Crystal  Symmetry  Case  Functional  Cell volume per atom [Å3/atom]
Ag2AlBO4  P2_1/c  -  r2SCAN meta-GGA  11.4
InGe3N3  C2/c  -  r2SCAN meta-GGA  17.8
CoPd2Zn3  P4/mmm  -  r2SCAN meta-GGA  13.2
In3SbS4  Pmn2_1  -  r²SCAN+rVV10  25.5
Ca5CAs2  R-3m  -  r2SCAN meta-GGA  23.9
K2TiO2Se  Cmcm  -  r²SCAN+rVV10  19.7
MgAuScSiS4  P1  -  r²SCAN+rVV10  20.2
RuSiO6  P-3  -  r²SCAN+rVV10  15.2
SnIrS4  Pnma  -  r²SCAN+rVV10  19.4
ScNi4Si3  P4/mmm  -  r2SCAN meta-GGA  13.1
HfW2O6  P2_1/c  -  r2SCAN meta-GGA  11.4
V5W4Si7  I222  NSP calculation  r2SCAN meta-GGA  13.3